Task: estimate the SCAN+rVV10 result for AlBa2O4 (I4/mmm, tetragonal).
Answer: energy of formation -2.94 eV/atom

Q: What does rVV10 give for CH3Cl (P21/c, monoclinic) (remark: doubtful)?
A: The lattice constant a is 4.121 Å.

Q: What does MACE-MPA-0 (machine-learned potential) give for Pt2ZrLaGe2 (P-3m1, trigonal) (remark: without LO-TO splitting)?
A: The top optical phonon is 207 cm-1.

Q: What does HSE06 give for Pt2LaSbAs (P4/nmm, tetragonal)?
A: The calculated band gap is 0.00 eV.

Q: What does EAM (force field) give for Co3AlCu3 (Imm2)?
A: The lowest optical phonon at the zone centre (negative if imaginary) is 59.34 cm⁻¹.

Q: What does optB86b-vdW give for Sc2PSe (Pmmn, orthorhombic) (in the unit cell of Sc2AsSe)?
A: The density of states within about 0.2 eV of the Fermi level is 0.374 states/eV per atom.

Q: What does BEEF-vdW give for Al6CuNiIr2 (Amm2, orthorhombic)?
A: The reflectance at 589 nm is 45.58 %, the refractive index at 589 nm is 3.177, the extinction coefficient at 589 nm is 2.430, the refractive index at 193 nm is 1.857 and the extinction coefficient at 193 nm is 2.520.

Task: estimate the rSCAN result for beta-MoB (Cmcm) (-0.5% biaxial strain in the (100) plane).
Answer: density of states within about 0.2 eV of the Fermi level 0.430 states/eV per atom and mean Fermi velocity 5.922 10⁵ m/s

Task: estimate the rev-vdW-DF2 result for CoTeBr (P3m1, trigonal).
Answer: calculated smallest direct gap 0.731 eV

Q: What does r2SCAN give for Ca2LaInSi (I4mm) (-0.5% biaxial strain in the (001) plane)?
A: The lattice constant a is 4.647 Å, the lattice constant c is 13.65 Å, the density is 4.078 g/cm³, the mean distance to the nearest neighbour is 2.955 Å, the shortest distance from In to its first shell of neighbours is 2.611 Å and the longest distance from In to its first shell of neighbours is 2.611 Å.

Q: What does PBEsol give for Rh3Ta (P63/mmc, hexagonal)?
A: The density of states within about 0.2 eV of the Fermi level is 0.646 states/eV per atom.

Q: What does PBEsol give for TlRb2Cl5 (I4mm, tetragonal) (remark: without LO-TO splitting)?
A: The top optical phonon is 284 cm-1.